First-principles data

Within r2SCAN meta-GGA, CrRh [#65] is found to have a plasma energy of 4.21 eV, an RMS Fermi velocity of 3.39 ×10⁵ m/s, a figure of merit ρ$_{0λ}$ of 10.1 ×10⁻¹⁶ Ω m², a lowest plasma frequency ω$_{p}$ of 3.09 eV, a ħω_p (max) of 4.67 eV and a product of resistivity and electron mean free path along the most favourable axis of 8.23 ×10⁻¹⁶ Ω m². Within r2SCAN meta-GGA, SrAg$_{5}$In$_{2}$ [#71] is found to have a plasma energy of 5.42 eV, an RMS Fermi velocity of 8.45 ×10⁵ m/s, a figure of merit ρ$_{0λ}$ of 14.8 ×10⁻¹⁶ Ω m², a lowest plasma frequency ω$_{p}$ of 5.05 eV, a ħω_p (max) of 5.68 eV and a product of resistivity and electron mean free path along the most favourable axis of 13.6 ×10⁻¹⁶ Ω m². MgPdPt [#62] was studied in r2SCAN meta-GGA, where its plasma energy equals 4.17 eV, its RMS Fermi velocity equals 5.66 ×10⁵ m/s, its figure of merit ρ$_{0λ}$ equals 17.3 ×10⁻¹⁶ Ω m², its lowest plasma frequency ω$_{p}$ equals 3.84 eV, its ħω_p (max) equals 4.54 eV and its product of resistivity and electron mean free path along the most favourable axis equals 15.0 ×10⁻¹⁶ Ω m². LaNb$_{2}$Ru$_{2}$ [#139] was studied in r2SCAN meta-GGA, where its plasma energy equals 3.76 eV, its RMS Fermi velocity equals 3.93 ×10⁵ m/s, its figure of merit ρ$_{0λ}$ equals 14.4 ×10⁻¹⁶ Ω m², its lowest plasma frequency ω$_{p}$ equals 3.25 eV, its ħω_p (max) equals 4.00 eV and its product of resistivity and electron mean free path along the most favourable axis equals 13.3 ×10⁻¹⁶ Ω m².